Calculated properties

| Compound | Space group | System | Method | Remark | Result |
|---|---|---|---|---|---|
| Hf3TiAl2C2 | P3m1 | - | hybrid DFT (HSE06) | - | calculated bandgap 0.00 eV |
| CsRbLi₂Zn₂O₄ | C222, orthorhombic | ε_[001] = -2%, uniaxial | DFT (r2SCAN) | - | cell volume per atom 14.5 A^3/atom |
| CsO₄Br | F-43m, cubic | lattice fixed to that of CsO₄Cl | DFT (r2SCAN) | doubtful: two programs disagree under PBEsol; without LO-TO splitting | ω_max(Γ) 875 cm⁻¹ |
| CdCuZn₂ | P4/mmm, tetragonal | lattice fixed to that of AgCuZn₂ | hybrid DFT (HSE06) | - | calculated bandgap 0.00 eV |
| RhPt₂Zn | P4/mmm, tetragonal | - | DFT-PBEsol | - | Θ_D (elastic) 318.5 K |
| AgAl3P2Te2 | P-4m2 | - | DFT (LDA) | doubtful: it includes the strain energy of another functional's geometry | enthalpy of formation -0.37 eV per atom |
| NaAgLiSb | P63mc | - | hybrid DFT (HSE06) | - | calculated bandgap 0.34 eV |
| W₂Se₅O | I4/mmm, tetragonal | - | DFT (r2SCAN) | - | calculated bandgap 0.00 eV |